Crystal, Space group, Case, Method, Result
Ba3InSb3, Pnma, -, r2SCAN+rVV10, volume 39.0 Å3/atom
Ba2Pt, R-3m, -, r2SCAN+rVV10, formation energy per atom -0.67 eV/atom
ScRuGe, Pnma, 99Ru Mössbauer parameters, r²SCAN, isomer shift (IS) at the Ru site relative to Ru metal -0.31 mm/s; Ru quadrupole coupling constant 0.26 mm/s; EFG tensor eigenvalue Vzz for Ru 3.39 ×10²¹ V/m²; quadrupole asymmetry parameter for ruthenium 0.31
Sr10Mg4FeMo5O30, P-1, -, r2SCAN+U, formation energy per atom -2.81 eV/atom
Li4SmDy3S8, R-3m, -, r²SCAN, CBM effective mass 0.51 m0
HgMnSe2, R-3m, -, r2SCAN+rVV10, "plasma frequency ωp 1.39 eV; rms band velocity at the Fermi level 3.12 ×10⁵ m/s; bulk resistivity × electron mean free path 90.6 ×10⁻¹⁶ Ω m²; ωp,min 1.29 eV; largest principal plasma frequency 1.58 eV; product of resistivity and electron mean free path along the most favourable axis 81.5 ×10⁻¹⁶ Ω m²"
SrIrIn6, Pmma, -, r²SCAN, C44 27.0 GPa; C55 28.9 GPa; C66 37.6 GPa
Y8CP3Se4, R-3m, -, r²SCAN, number of electrons in occupied 4d states per Y atom 2.0; number of electrons in occupied 2p states per C atom 3.4; band center ε_2p − EF of occupied C states -2.20 eV; number of electrons in occupied 3p states per P atom 4.0; band center ε_3p − EF of occupied P states -3.30 eV; number of electrons in occupied 4p states per Se atom 4.7
Ta2Nb3C4, C2/m, -, r²SCAN, (ρλ)_max (worst transport axis) 23.0 ×10⁻¹⁶ Ω m²
NiCu3, Imm2, -, r²SCAN, orbital-resolved DOS at EF for Ni 3d (eV⁻¹ per Ni atom) 0.93; orbital-resolved DOS at EF for Cu 3d (eV⁻¹ per Cu atom) 0.13
Y2AsO, R-3m, -, r²SCAN, C11 169 GPa; C12 78.3 GPa; C13 69.8 GPa; C33 178 GPa; C44 80.0 GPa; C14 -4.4 GPa
LaNi6Cu6, Immm, -, r²SCAN, nearest-neighbour spacing d(Ni–Ni) 2.36 Å; nearest-neighbour spacing d(Cu–Cu) 2.38 Å; shortest Ni–Cu distance 2.40 Å; shortest La–Cu distance 2.95 Å
ScMg2Ag, Cmcm, -, r²SCAN, mean net atomic charge of Sc from Bader analysis 1.29 e; mean net atomic charge of Ag from Bader analysis -3.06 e
KHgUCl6, P-31c, -, r2SCAN+rVV10, size of the spin moment per uranium atom with spin-orbit interaction included 1.05 μB
LaRh5As2, Immm, -, r²SCAN, shortest Rh–As distance 2.36 Å; shortest La–As distance 3.19 Å
La9In2Al, P4/mmm, -, r²SCAN, bulk elastic modulus 36 GPa
Sr6Y2Ga4O15, C2, -, r²SCAN, number of electrons in occupied 4d states per Y atom 1.3; centroid of the occupied Y 4d PDOS (E_VBM = 0) -2.03 eV; number of electrons in occupied 4s states per Ga atom 0.5; centroid of the occupied Ga 4s PDOS (E_VBM = 0) -4.84 eV; number of electrons in occupied 4p states per Ga atom 0.8; centroid of the occupied Ga 4p PDOS (E_VBM = 0) -2.58 eV
HfNbO4, P2_1/c, -, r²SCAN, C11 324 GPa; C12 207 GPa; C13 174 GPa; C22 283 GPa; C23 191 GPa; C33 366 GPa
Sc3RhAu2, P4/mmm, -, r²SCAN, unscreened plasma energy of the conduction electrons 5.42 eV; minimum unscreened plasma energy over polarizations 4.48 eV; energy of the lowest plasmon mode 12.09 eV; plasmonic quality factor −ε1/ε2 at 633 nm 0.61; opaque-surface solar absorptance α_sol 40 %; VLT (10 nm film) 56 %
Zr3NbN4, R-3m, -, r²SCAN, orbital-resolved DOS at EF for Zr 4d (eV⁻¹ per Zr atom) 0.48; orbital-resolved DOS at EF for Nb 4d (eV⁻¹ per Nb atom) 0.74; orbital-resolved DOS at EF for N 2p (eV⁻¹ per N atom) 0.12
Cu2Au3Zn4, Immm, -, r²SCAN, Zn quadrupolar coupling constant CQ (absolute value) 12.1 MHz; position of the highest-frequency peak in the zinc NQR spectrum 3.21 MHz
ZnMn3O10, P-1, -, r2SCAN+U+rVV10, Bader volume averaged over Zn sites 10.2 Å3; Bader volume averaged over Mn sites 6.7 Å3; Bader volume averaged over O sites 13.3 Å3
Li4Y3NpSe8, R-3m, -, r²SCAN, electron DOS effective mass 0.96 m0; conduction-band effective DOS at 300 K 2.4e+19 cm^-3; CB1–CB2 separation within the CBM spin channel 0.00 eV; valence-band hole effective mass 2.9 m0; density of states effective mass of holes 7.7 m0; effective density of states in the valence band at 300 K 5.4e+20 cm^-3
PdPtCu2, P4/mmm, -, r²SCAN, Im ε_inter at ħω = 0.5 eV 43; Im ε_inter at ħω = 0.75 eV 31; Im ε_inter at ħω = 1 eV 25; Im ε_inter at ħω = 1.25 eV 24; Im ε_inter at ħω = 1.5 eV 22; Im ε_inter at ħω = 2 eV 20
ordered CaZr0.5Ti0.5GeO5, P-1, -, r²SCAN, electron effective mass along a 1.9 m0; electron effective mass at 12° from the c axis 12 m0
RbInP2Se7, C2, -, r2SCAN+rVV10 shifted to the HSE06 gap, calculated absorption onset energy minus bandgap 0.12 eV; direct optical absorption onset E_onset at 10 μm⁻¹ 2.69 eV; 589 nm absorption coefficient due to k-conserving transitions 0.00 per μm; limiting efficiency of a 0.5-micrometre-thick solar cell based on the direct absorption spectrum 15.5 %
Rb2P2S6, Immm, -, r2SCAN+rVV10, K/μ 1.73; longitudinal wave velocity 3.11 km/s; shear wave velocity 1.78 km/s; Debye sound velocity vD 1.98 km/s; θ_Debye 197 K; κ_min 0.42 W/mK
ordered MoTe1.5S0.5, P3m1, -, r2SCAN+rVV10, number of electrons in occupied 3p states per S atom 4.4; centroid of the occupied S 3p PDOS (E_VBM = 0) -4.02 eV
Ba2CaCrO6, Fm-3m, -, r²SCAN, mean net atomic charge of Ba from Bader analysis 1.60 e; mean net atomic charge of Ca from Bader analysis 1.55 e; mean net atomic charge of Cr from Bader analysis 2.31 e; mean net atomic charge of O from Bader analysis -1.18 e
AcUHfS6, P-31c, -, r2SCAN+rVV10, formation energy per atom -1.87 eV/atom
Pt4Sb, Imma, -, r²SCAN, reflectance at 450 nm 59 %; reflectance at 550 nm 60 %; reflectance at 633 nm 62 %; reflectance at 650 nm 63 %
B1 BaSe, -, -, r2SCAN+rVV10, C11 95.4 GPa; C12 13.4 GPa; C44 16.0 GPa